Computed values

B2 AlRu in Pm-3m, #221; rev-vdW-DF2 (remark: without LO-TO splitting); highest zone-center phonon frequency 306 cm⁻¹
Zn2La in Imma, #74; r²SCAN; density of states within about 0.2 eV of the Fermi level 0.796 states/eV per atom